Calculated properties

According to GGA-PBEsol, the (010) surface of CoCu3 (space group C2/m) (4.9 Å film) (remark: doubtful) has a spin polarisation in the vicinity of the Fermi level of -55.37 %. According to r2SCAN+rVV10, a neutral carbon interstitial in CrFeIr₂ (space group Pmm2) (supercell of 32 atoms) (remark: doubtful) has a spin polarisation in the vicinity of the Fermi level of -5.40 %, a total spin magnetic moment of the cell of 8.282 μ_B and a maximum site-projected spin moment of 2.756 μ_B. According to r²SCAN, a copper-on-cobalt substitution in Co₂GeZn (space group P4/mmm) (1 out of 16) has a spin polarisation in the vicinity of the Fermi level of 2.62 %, a total spin magnetic moment of the cell of 9.252 μ_B and a maximum site-projected spin moment of 0.914 μ_B. At the HSE level, an iron-on-cobalt substitution in Co₂Ga₃Sr (space group Cmcm) (1 out of 8) shows a spin polarisation in the vicinity of the Fermi level of -8.80 % and a maximum site-projected spin moment of 2.945 μ_B. According to HSE, the (110) surface plane of AlCoIrPt (space group P4mm) (d_slab = 3.9 Å) (remark: doubtful) has a spin polarisation in the vicinity of the Fermi level of -6.66 %. At the GGA-PBEsol level, the (110) surface plane of rock-salt AmP (d_slab = 8.0 Å) shows a spin polarisation in the vicinity of the Fermi level of 99.10 % and a maximum site-projected spin moment of 5.952 μ_B. According to GGA-PBEsol, the (10-10) surface of GdPt2In (space group P63/mmc) (3.9 Å film) (remark: doubtful) has a spin polarisation in the vicinity of the Fermi level of -36.93 %. At the GGA-PBEsol level, a (001) film of MgO₄Ru (slab thickness of about 10 Å, indexed in the ordered cell, O atoms nearest the surface replaced with Se) shows a spin polarisation in the vicinity of the Fermi level of 0.04 % and a maximum site-projected spin moment of 0.299 μ_B. At the GGA-PBEsol level, a neutral scandium monovacancy (site 2 of 2) in C₃FeSc₃ (space group Cmcm) (supercell of 28 atoms) (remark: doubtful: the cells may be in different spin or electronic states, so their differences needn't come from the stated change) shows a spin polarisation in the vicinity of the Fermi level of 0.43 %, a total spin magnetic moment of the cell of 0.576 μ_B and a maximum site-projected spin moment of 0.385 μ_B. According to r2SCAN+rVV10, a copper-on-iron substitution in FeNiO₄Sn (space group Imma) (1 out of 4) has a spin polarisation in the vicinity of the Fermi level of -61.28 %, a total spin magnetic moment of the cell of 5.016 μ_B and a maximum site-projected spin moment of 3.553 μ_B. According to HSE, the (100) surface plane of CuGe₂MnSr (space group I4̄m2) (d_slab = 6.3 Å) (remark: doubtful) has a spin polarisation in the vicinity of the Fermi level of 42.85 %. According to r²SCAN, a manganese-on-titanium substitution in Ge₂TaTi₂Zr (space group P4mm) (1 out of 8) has a spin polarisation in the vicinity of the Fermi level of 6.03 %, a total spin magnetic moment of the cell of 1.425 μ_B and a maximum site-projected spin moment of 2.055 μ_B. At the BLYP level, a gallium-on-indium substitution in hexagonal InNi₃ (1 out of 6) (remark: doubtful: the average over energy may be far from the value at the Fermi level itself, and can even change the other way) shows a spin polarisation in the vicinity of the Fermi level of -19.31 %. According to r²SCAN, the (110) surface of TiVCrMn (space group P4mm) (6.1 Å film) (remark: doubtful) has a spin polarisation in the vicinity of the Fermi level of -15.24 % and a maximum site-projected spin moment of 3.146 μ_B. According to r²SCAN, the (0001) surface plane of MnNi₉Pt₂ (space group P3̄m1) (d_slab = 6.2 Å) (remark: doubtful) has a spin polarisation in the vicinity of the Fermi level of -55.75 %. According to HSE, the (101̄0) surface plane of Al₅Co (space group P3̄m1) (d_slab = 7.3 Å) (remark: doubtful) has a spin polarisation in the vicinity of the Fermi level of 3.63 %. At the r²SCAN level, Mg substituting for Sc in ScCu2O4 (space group C2/c) (1 in 4) shows a spin polarisation in the vicinity of the Fermi level of 61.85 %, a total spin magnetic moment of the cell of 2.97 μ_B and a maximum site-projected spin moment of 0.523 μ_B. According to r2SCAN+rVV10, CrF₆Na (space group Fm3̄m) has a spin polarisation in the vicinity of the Fermi level of 100 % and a maximum site-projected spin moment of 0.981 μ_B. According to TM, an oxygen-on-phosphorus substitution (6-fold site) in Fe₆MgP₄ (space group P6̄m2) (1 out of 12) (remark: doubtful: the result may owe much to the strain of another method's geometry) has a spin polarisation in the vicinity of the Fermi level of -35.95 %. At the r²SCAN level, a (100) film of Ti2Pd2In (about 11 Å thick (on the ordered crystal's own axes), with Ag for the outermost Pd) shows a spin polarisation in the vicinity of the Fermi level of 5.87 % and a maximum site-projected spin moment of 1.232 μ_B. According to HSE06+D3(BJ), MoS₈Sn₂V (space group P3m1) (remark: doubtful: the average over energy may be far from the value at the Fermi level itself, and can even change the other way) has a spin polarisation in the vicinity of the Fermi level of 31.61 %. According to r²SCAN, neutral interstitial oxygen in Ba₆N₆OOs₂ (space group R3̄) (supercell of 30 atoms) (remark: doubtful: the cells may be in different spin or electronic states, so their differences needn't come from the stated change) has a spin polarisation in the vicinity of the Fermi level of 74.36 % and a total spin magnetic moment of the cell of 6 μ_B. At the GGA-PBEsol level, the (001) surface of Fe3Co2Ni7 (space group C2) (12.1 Å film) (remark: doubtful) shows a spin polarisation in the vicinity of the Fermi level of -64.15 %. According to HSE, a neutral hydrogen monovacancy (12-fold site) in GdH₃ (space group P3̄c1) (supercell of 24 atoms) (remark: doubtful) has a spin polarisation in the vicinity of the Fermi level of 84.41 %. According to r2SCAN+D3(BJ)-ATM, V substituting for Nb (6-fold site) in CaNb3O6 (space group Immm) (1 in 12) has a spin polarisation in the vicinity of the Fermi level of 37.98 %, a total spin magnetic moment of the cell of 3.917 μ_B and a maximum site-projected spin moment of 1.901 μ_B. At the GGA-PBEsol level, the (100) surface plane of Fe₂Pd₈Sb (space group C2/m) (d_slab = 6.7 Å) (remark: doubtful) shows a spin polarisation in the vicinity of the Fermi level of -44.97 %. According to HSE, a neutral strontium monovacancy (5-fold site) in O₆OsSr₃ (space group P1̄) (supercell of 30 atoms) has a spin polarisation in the vicinity of the Fermi level of 95.31 %, a total spin magnetic moment of the cell of 4 μ_B and a maximum site-projected spin moment of 0.964 μ_B. At the DFT-LDA level, a neutral silver monovacancy (next to 10 Ag and 2 Cr) in Ag₈Cr (space group I4/mmm) (supercell of 27 atoms) (remark: doubtful) shows a spin polarisation in the vicinity of the Fermi level of -0.93 %. According to GGA-PBEsol, a (101) film of Zr2TiZn3 (about 12 Å thick ({310} on the underlying cubic axes), with Cu for the outermost Zn) has a spin polarisation in the vicinity of the Fermi level of -1.51 % and a maximum site-projected spin moment of 0.699 μ_B. At the OFR2 level, a nickel-on-manganese substitution in L12 MnPt₃ (1 out of 8) (remark: doubtful) shows a spin polarisation in the vicinity of the Fermi level of 12.45 % and a total spin magnetic moment of the cell of 30.53 μ_B. According to GGA-PBEsol, the (110) surface of CrNi5Zn4 (space group P4/mmm) (5.5 Å film) (remark: doubtful) has a spin polarisation in the vicinity of the Fermi level of 13.28 % and a maximum site-projected spin moment of 2.515 μ_B. At the GGA-PBEsol level, the (100) surface plane of FeHgO (space group C2/m) (d_slab = 4.3 Å) shows a spin polarisation in the vicinity of the Fermi level of -54.79 % and a maximum site-projected spin moment of 2.452 μ_B.